Calculated properties

gas-phase oxidative addition NbHCp2 + CH3OH → NbH2(CH3O)Cp2; ωB97X-D3(BJ) (remark: the path may end in a higher isomer of the product); r(O···H) in the product (cleaved bond): 3.42 Å; MBO of the broken O–H bond in the product: 0.00; length of the new niobium–oxygen bond in the reaction product: 2.03 Å; MBO(Nb–O) for the new bond in the product: 0.82; length of the new niobium–hydrogen bond in the reaction product: 1.70 Å; MBO(Nb–H) for the new bond in the product: 0.83
the transition state of the gas-phase oxidative addition IrCl(CO)2 + CH3OH → IrH(CH3O)Cl(CO)2, singlet path; ωB97X-D3(BJ); r_O–H (breaking bond): 1.51 Å; breaking-bond O-H MBO: 0.28; bond-forming Ir···O distance: 2.03 Å; BO_Mayer(Ir–O) of the forming bond: 0.59; bond-forming Ir···H distance: 1.60 Å; BO_Mayer(Ir–H) of the forming bond: 0.70